Relaxed structures from a DFT study of Cu on In's site near the interface of amorphous HfO2 on amorphous In3GaZn2O8

They can include metastable forms and reference structures, such as a clean host or a free molecule. Learned potentials proposed many of the starting structures, and made any amorphous part.

A periodic cell (CuGa20Hf80In59O320Zn40, charge +1, net moment 1 μB), relaxed in HSE06:
520
Lattice="11 11 0 -11 11 0 0 0 26.6804" pbc="T T T"
O 2.578 11.518 0.004
O -5.773 14.401 0.062
In 1.601 9.466 0.232
O 4.297 5.924 0.338
O 4.381 16.769 0.326
In 1.711 20.189 0.252
O 5.185 11.025 0.539
O -5.916 11.037 0.563
O -7.521 8.258 0.708
O 3.341 8.407 0.704
Ga 0.837 15.094 0.703
Ga 0.847 4.083 0.753
O -0.604 16.268 0.832
In -1.377 1.835 0.946
O -0.437 5.451 0.94
O -2.865 12.579 0.891
O 0.321 7.94 1.135
Zn 5.004 12.89 1.119
O 0.47 18.648 1.074
Zn -6.02 12.854 1.177
Cu -1.227 13.392 1.272
O -3.971 5.234 1.422
Zn -4.149 7.264 1.405
Zn 6.901 7.451 1.449
O -3.263 9.916 1.45
O -3.959 16.361 1.421
O -2.211 7.321 1.51
O 7.472 9.633 1.481
O -2.112 18.342 1.601
In -1.33 9.284 1.764
In -1.405 20.401 1.797
O 0.579 2.593 1.911
In -6.233 9.506 1.949
In 4.749 9.553 1.944
In -9.176 11.902 1.92
O 1.954 16.086 1.933
O 0.66 21.133 1.869
O 1.925 5.108 1.966
O 0.539 10.394 2.023
In 1.843 12.059 2.011
O 0.563 13.742 2.006
In 3.608 6.608 2.122
In 3.674 17.52 2.096
Zn 7.177 11.397 2.246
Zn -5.235 15.149 2.152
In -2.102 5.287 2.361
Ga 0.69 6.506 2.363
Zn -3.845 11.506 2.395
O -7.565 13.146 2.427
In -2.129 16.256 2.371
Ga 0.778 17.454 2.445
O 9.222 11.427 2.488
O 3.548 13.209 2.482
O 6.42 13.268 2.516
Zn 5.94 15.113 2.505
O -4.817 13.338 2.749
O -1.838 3.226 2.764
O -5.609 7.633 2.755
O 5.339 7.683 2.755
O -7.95 10.409 2.915
O 3.041 10.479 2.93
O -1.849 14.203 2.961
Zn 3.008 3.853 3.249
O 2.048 7.422 3.248
Zn 3.018 14.869 3.311
O 2.145 18.364 3.297
O 4.577 5.082 3.376
O -5.333 10.663 3.51
O 5.733 10.698 3.529
O 4.609 16.062 3.46
O -0.551 6.086 3.642
O -0.478 16.907 3.646
In 1.477 9.31 3.695
In 1.507 20.247 3.72
Zn -6.833 11.896 3.824
O -0.843 9.181 3.891
Zn 4.217 11.872 3.852
O -0.756 20.068 3.896
In 0.001 3.288 3.993
Zn 7.764 13.41 3.954
Zn -3.369 13.517 4.023
In -0.01 14.488 4.105
O -3.132 5.647 4.236
O 0.639 1.223 4.297
O -2.95 11.536 4.326
O -3.063 16.604 4.3
O 0.579 12.353 4.369
In 9.898 11.089 4.529
In 5.745 6.534 4.626
O 1.825 3.987 4.741
In -5.25 6.601 4.683
In -1.81 7.426 4.698
In -1.039 11.111 4.734
In -1.79 18.364 4.676
O 1.876 15.024 4.818
O -3.76 8.117 4.936
O 7.242 8.067 4.859
O 7.97 11.656 4.936
In -4.385 9.998 5.245
In 6.589 9.912 5.296
O -7.565 12.279 5.514
O 3.47 12.335 5.514
O -1.204 3.668 5.615
O 3.807 6.891 5.651
O 1.809 9.286 5.729
O 7.058 14.085 5.666
O 3.83 17.931 5.699
Ga -2.922 4.647 5.83
O -9.171 9.305 5.767
O -3.839 13.997 5.832
O -1.152 14.787 5.763
Ga -2.893 15.639 5.935
In 2.563 5.256 6.205
O 4.703 9.702 6.305
In -9.502 12.057 6.257
In 1.55 12.213 6.285
In 2.621 16.298 6.277
O -4.705 16.456 6.331
O -4.701 5.495 6.35
O -6.237 9.712 6.351
Ga -7.649 8.492 6.539
Ga 3.322 8.455 6.485
O 10.606 10.99 6.531
O -1.096 7.967 6.558
O -0.292 11.037 6.625
O -1.119 18.873 6.556
Ga -6.779 11.388 6.934
Ga 4.244 11.393 6.919
In 7.598 12.409 6.939
Zn -5.533 14.598 6.867
Zn 5.503 14.59 6.884
Zn 0.285 20.134 6.987
Zn 0.371 9.143 7.051
O -3.5 10.478 7.076
O 7.391 10.345 7.185
In -3.476 12.511 7.324
O -2.182 5.313 7.412
O -5.543 12.611 7.447
O 5.548 12.571 7.405
O 3.805 4.28 7.489
O 0.991 5.498 7.475
O 3.833 15.255 7.527
O 1.026 16.555 7.517
In -0.442 3.949 7.647
O -2.258 16.301 7.574
In -0.395 15.019 7.752
O 0.823 2.217 7.905
Ga -1.836 7.034 7.918
O -8.301 11.248 7.925
O 2.719 11.289 7.912
O 0.883 13.291 7.962
Ga -1.877 18.047 7.975
O -1.945 2.296 8.051
Zn -4.633 6.046 8.164
O 2.758 8.12 8.213
O -1.841 13.361 8.153
Zn -4.639 17.04 8.157
O 2.82 19.108 8.262
In -0.636 11.609 8.624
In 10.275 11.565 8.568
O -3.461 7.565 8.681
O 7.501 7.564 8.739
O -4.678 15.073 8.812
O 6.339 15.08 8.81
O 0.486 9.77 8.919
O 0.449 20.748 8.867
Zn 1.464 6.701 8.976
In -3.955 9.631 8.998
Zn 1.473 17.74 9.017
In 7.006 9.671 9.083
O -0.595 7.014 9.276
O -0.607 18.036 9.312
Zn 5.414 12.319 9.421
Zn -8.908 12.923 9.364
Zn 2.151 12.946 9.398
In 4.285 4.468 9.533
In -8.432 9.766 9.542
In 2.637 9.787 9.533
O -5.912 10.387 9.511
Zn -5.632 12.327 9.484
O 4.984 10.389 9.57
O -3.724 12.326 9.626
In 4.319 15.469 9.568
In -2.983 3.34 9.738
O 9.017 10.034 9.729
O -1.989 10.074 9.685
O 7.283 12.225 9.713
O -0.98 4.224 9.773
O -5.72 6.421 9.825
O 5.25 6.414 9.822
In -2.96 14.474 9.784
O -7.061 13.469 9.895
O 3.998 13.462 9.914
O -0.926 15.272 9.853
O 2.644 5.64 10.242
Ga -0.497 8.792 10.27
O 2.665 16.655 10.264
Ga -0.525 19.808 10.273
O -0.595 1.187 10.518
O -0.583 12.195 10.57
O 1.315 7.998 10.723
O -8.7 11.439 10.741
O 1.318 19.04 10.727
Ga -1.204 5.896 10.764
O 2.318 11.447 10.753
Ga -1.191 16.933 10.823
In -3.997 7.054 10.986
In 6.98 7.06 10.978
In 3.752 7.162 11.145
O -4.33 9.069 11.119
O 6.63 9.077 11.149
In 3.782 18.178 11.139
O 1.622 2.95 11.186
O -2.992 5.273 11.158
In -2.521 11.6 11.2
O 1.647 13.963 11.21
O -2.994 16.282 11.177
O -1.835 7.67 11.304
In 8.505 11.569 11.253
O -1.861 18.67 11.345
O 3.562 9.135 11.528
O -7.399 9.154 11.477
Ga -5.808 10.118 11.496
Ga 5.149 10.123 11.547
In -0.411 3.02 11.582
In -0.392 14.027 11.626
O -2.506 2.699 11.755
O -2.507 13.71 11.755
Zn -10.257 11.378 11.852
Zn 0.766 11.378 11.875
In -7.46 12.914 11.93
In 3.57 12.921 11.946
O 4.025 4.056 12.116
In 2.014 4.77 12.102
O -0.205 9.684 12.078
O 4.047 15.072 12.118
In 2.035 15.783 12.124
O -0.214 20.68 12.092
O -0.14 5.222 12.156
O -5.572 11.883 12.152
O 5.424 11.876 12.224
O -0.122 16.248 12.202
O 5.399 6.742 12.542
O -5.591 6.754 12.543
In 1.306 8.306 12.787
In 1.297 19.308 12.803
Zn -2.962 4.21 12.894
Zn -2.963 15.207 12.921
O -2.966 10.716 12.978
O 8.051 10.692 13.028
In -1.894 8.812 13.064
In -1.893 19.797 13.107
O -0.186 1.509 13.158
O 2.596 6.581 13.158
O -0.171 12.519 13.176
O 2.607 17.603 13.168
Ga 4.959 5.09 13.271
Ga 4.977 16.105 13.28
O -5.797 9.872 13.647
O -8.389 11.999 13.562
O 2.618 12 13.567
O 5.199 9.847 13.665
O -0.321 7.486 13.849
O -4.62 15.091 13.796
O 6.39 15.095 13.797
O 1.221 3.927 13.946
O -0.317 18.489 13.88
Zn 5.863 8.039 13.984
Zn -5.129 8.067 13.972
O 1.236 14.933 13.964
O 7.721 7.74 14.117
O -3.271 7.753 14.085
Hf -4.636 11.423 14.195
Hf 6.363 11.404 14.218
Zn -7.624 10.368 14.334
Zn 3.375 10.361 14.333
O -1.811 4.592 14.406
Hf -0.038 5.578 14.365
O -1.803 15.579 14.421
Hf -0.032 16.574 14.391
O 2.233 8.761 14.642
Hf 1.186 2.031 14.683
O -8.766 8.769 14.65
Zn -1.196 11.737 14.72
Zn 9.792 11.728 14.711
Hf 1.203 13.031 14.697
O 4.317 5.3 15.01
O 4.323 16.307 15.014
O -5.793 12.924 15.079
O 5.215 12.919 15.094
Hf 3.132 6.995 15.345
Hf 3.138 18 15.35
O -10.5 10.953 15.398
O 0.507 10.952 15.39
O -2.921 11.441 15.364
O 8.08 11.433 15.395
Zn -2.712 6.72 15.556
Zn -2.713 17.717 15.588
O -0.559 2.438 15.661
O -6.106 7.991 15.66
O 4.892 7.974 15.678
O -0.541 13.441 15.675
O 1.48 5.908 15.806
Hf -5.18 14.901 15.772
Hf 5.829 14.889 15.77
O 1.486 16.921 15.823
O -0.995 5.949 16.244
O -5.124 10.773 16.179
O 5.866 10.757 16.183
O -8.531 13.37 16.223
O 2.48 13.38 16.233
O -7.869 10.713 16.291
O 3.129 10.711 16.289
O -0.997 16.945 16.261
Hf -1.748 3.867 16.426
O -4.033 5.439 16.379
O -3.518 13.799 16.369
O 7.488 13.797 16.382
Hf -1.747 14.853 16.444
O -4.048 16.445 16.396
Hf -9.622 9.74 16.682
Hf 1.381 9.729 16.671
Hf -6.651 12.215 16.84
Hf 4.347 12.208 16.846
O -3.366 7.934 17.049
O 7.646 7.931 17.084
O 2.482 7.818 17.245
Hf -5.188 8.934 17.197
Hf 5.816 8.931 17.207
Hf -3.219 11.914 17.299
Hf 7.79 11.911 17.321
O -6.33 14.384 17.34
O 4.675 14.394 17.343
O 2.496 18.833 17.269
O -0.196 8.286 17.364
O -0.197 19.29 17.389
O 0.145 4.108 17.585
Hf 0.657 6.414 17.634
O -1.535 10.689 17.642
O 0.148 15.124 17.6
Hf 0.649 17.418 17.649
O 9.477 10.679 17.676
Hf 2.019 3.307 17.903
Hf 2.027 14.322 17.911
O -1.75 2.071 18.246
O -2.358 4.65 18.208
O -1.749 13.089 18.211
O -2.362 15.657 18.219
Hf -3.911 6.016 18.344
Hf -1.954 8.808 18.314
O -5.054 12.27 18.325
O 5.945 12.266 18.32
O -5.686 7.387 18.424
O 5.318 7.387 18.439
Hf -3.912 17.022 18.363
Hf -1.951 19.807 18.357
O -6.5 9.892 18.533
O 4.508 9.887 18.533
O -3.778 10.022 18.513
O 7.227 10.026 18.53
O -9.698 10.673 18.481
O 1.292 10.672 18.463
O 2.198 5.17 18.702
O -7.633 12.886 18.68
O 3.369 12.892 18.677
O 2.189 16.19 18.712
O 0.9 2.134 19.124
O 0.905 13.136 19.11
Hf -0.506 0.561 19.232
Hf -0.513 11.57 19.204
O -5.025 15.812 19.333
O 5.997 15.802 19.338
Hf -0.936 3.667 19.421
Hf -7.372 8.141 19.395
Hf 3.649 8.141 19.416
Hf 5.244 13.991 19.439
Hf -0.937 14.683 19.425
O -0.296 5.864 19.494
O -2.63 7.183 19.476
Hf -5.759 13.998 19.453
O -0.303 16.898 19.509
O -2.646 18.192 19.521
O 1.529 7.707 19.735
O 1.521 18.73 19.766
O -0.972 9.488 19.953
Hf -5.105 10.697 20.017
Hf 5.9 10.699 20.039
O -0.964 20.489 20.008
Hf -8.489 11.676 20.093
Hf 2.488 11.683 20.082
O 6.82 13.407 20.508
O -4.158 13.469 20.495
Hf 1.551 5.763 20.626
Hf 1.538 16.782 20.639
O -1.164 1.934 20.704
O -2.285 4.484 20.709
O 3.643 6.553 20.678
O 2.715 9.72 20.739
O -6.472 12.04 20.731
O 4.506 12.029 20.722
O -1.167 12.947 20.663
O -2.273 15.519 20.723
O 3.637 17.554 20.656
O -8.265 9.718 20.757
O -5.912 9.024 20.913
O 5.062 9.028 20.916
O 0.492 3.981 21.029
O -10.347 11.191 21.007
O 0.627 11.18 20.98
O 0.483 15.006 21.026
Hf -1.679 6.317 21.113
Hf 0.709 9.063 21.146
O 4.288 14.678 21.14
O -6.679 14.691 21.186
Hf -1.676 17.346 21.152
Hf 0.724 20.08 21.205
O -3.677 10.639 21.373
O 7.321 10.612 21.399
O -8.682 12.922 21.729
O 2.284 12.912 21.718
O 0.131 6.943 21.863
O 0.127 17.984 21.899
Hf -3.506 14.528 21.972
Hf 7.499 14.457 21.982
Hf 0.329 2.138 22.073
O -2.979 7.553 22.069
Hf 0.287 13.14 22.079
O -2.928 18.594 22.134
Hf 4.393 16.473 22.22
Hf 4.386 5.491 22.272
O -4.59 5.165 22.399
O -4.587 16.234 22.403
O 2.27 5.583 22.527
O 2.27 16.632 22.544
Hf -7.074 9.13 22.601
Hf 3.88 9.168 22.598
Hf -2.832 9.464 22.619
Hf 4.143 13.135 22.637
O -0.809 9.317 22.696
Hf 8.222 9.513 22.685
Hf -6.839 13.146 22.671
O 1.94 8.567 22.815
O 1.986 19.558 22.836
O -0.759 20.404 22.809
O -2.124 5.325 23.045
O -6.755 11.027 23.139
O 4.245 11.046 23.123
O -2.127 16.321 23.108
O -4.78 13.343 23.212
O -2.05 13.59 23.186
O -2.098 2.589 23.269
O -6.207 7.339 23.266
O 4.749 7.413 23.302
O 6.199 13.345 23.253
O 4.045 15.037 23.645
O 0.63 0.666 23.732
O 0.457 11.698 23.674
O -6.914 15.031 23.7
O 0.43 3.223 23.818
Hf -3.719 6.532 23.773
Hf 1.348 6.835 23.8
O 0.448 14.241 23.822
Hf -3.72 17.573 23.822
Hf 1.36 17.862 23.827
O -3.789 8.6 24.24
O -2.387 10.826 24.194
O 7.297 8.63 24.29
O 8.637 10.9 24.259
Hf -1.286 4.19 24.538
Hf -3.389 12.674 24.522
O 3.161 12.783 24.51
Hf -0.482 10.105 24.581
O -7.758 12.802 24.596
Hf -1.225 15.151 24.56
Hf 7.545 12.682 24.655
Hf -0.466 21.251 24.698
O -0.03 5.833 24.889
O -7.189 9.188 24.85
O 3.685 9.28 24.87
O 6.16 11.174 24.919
O -0.059 16.888 24.913
O -5.2 5.812 25.024
O 5.74 5.835 25.022
O 2.826 6.292 25.021
O -4.821 11.237 24.998
O 2.841 17.331 25.062
O 0.574 8.364 25.188
O 0.598 19.497 25.233
Hf 1.191 1.913 25.257
Hf -6.841 11.103 25.28
Hf 4.173 11.162 25.291
Hf 1.184 12.782 25.27
O -2.537 6.196 25.434
O -2.996 14.461 25.38
O -2.965 3.478 25.48
O -2.605 17.227 25.514
Hf -6.459 7.388 25.583
Hf 4.452 7.469 25.591
Hf 3.822 15.348 25.598
Hf 3.865 4.431 25.657
Hf -3.642 9.852 26.04
O -1.715 9.035 26.069
Hf 7.302 9.894 26.092
O 0.268 11.092 26.118
O -0.134 0.597 26.199
O -0.4 3.152 26.221
O -0.378 13.88 26.209
O 2.143 14.511 26.245
O -1.681 20.133 26.227
O 2.181 3.535 26.275
Zn -4.278 4.602 26.309
Hf -0.944 7.074 26.292
Zn -4.123 15.749 26.273
O -2.685 11.832 26.379
O 5.218 14.147 26.368
Hf -0.977 18.081 26.377
O -8.602 11.238 26.517
O 6.002 8.346 26.574
O 7.96 11.952 26.629
O -4.939 8.374 26.668
